[HSE06-D3(BJ)//r2SCAN+rVV10] HfF4(100) slab, ligand transfer F* + Ti(NMe2)4 → NMe2* + TiF(NMe2)3, which hands NMe2 to a top Hf atom (originally bonded to 6 F), 1.52 nm² surface cell (remark: not checked against measurements): energy of the deepest well located, relative to the separated reactants = -2.49 eV, ΔE (most strongly bound state found → separated products) = 1.92 eV
[HSE06-D3(BJ)//r2SCAN+rVV10] α-AlF3 (11-20), ligand transfer F* + AlCl(CH3)2 → Cl* + AlF(CH3)2, which hands Cl to a top Al atom (originally bonded to 5 F), 1.39 nm² surface cell (remark: not checked against measurements): energy of the deepest well located, relative to the separated reactants = -2.31 eV, ΔE (most strongly bound state found → separated products) = 2.34 eV
[rev-vdW-DF2//r2SCAN+rVV10] (01-12) GaF3 at the fivefold site, ligand transfer F* + BBr3 → Br* + BFBr2, which hands Br to a top Ga atom (originally bonded to 5 F), 2.01 nm² surface cell (remark: not checked against measurements): energy of the deepest well located, relative to the separated reactants = -2.08 eV, ΔE (most strongly bound state found → separated products) = 1.08 eV
[ωB97M-V//r2SCAN+rVV10] (100) ScF3 at the fivefold site, ligand transfer F* + SiBr4 → Br* + SiFBr3, which hands Br to a top Sc atom (originally bonded to 5 F), 1.62 nm² surface cell (remark: not checked against measurements): energy of the deepest well located, relative to the separated reactants = -1.44 eV, ΔE (most strongly bound state found → separated products) = 0.82 eV
[HSE06-D3(BJ)//r2SCAN+rVV10] beta-ZrF4 (100), ligand transfer F* + Ga(CH3)3 → CH3* + GaF(CH3)2, which hands CH3 to a top Zr atom (originally bonded to 6 F), 1.54 nm² surface cell (remark: not checked against measurements): energy of the deepest well located, relative to the separated reactants = -1.04 eV, ΔE (most strongly bound state found → separated products) = 2.02 eV
[rev-vdW-DF2//r2SCAN+rVV10] GaN(0001) with 0.75 ML F (relative to top-layer Ga), ligand transfer F* + Si(CH3)4 → CH3* + SiF(CH3)3, which hands CH3 to a top Ga atom (originally bonded to 3 N and 3 F), 1.40 nm² surface cell (remark: not checked against measurements; the polar slab has an unscreened field): energy of the deepest well located, relative to the separated reactants = -1.91 eV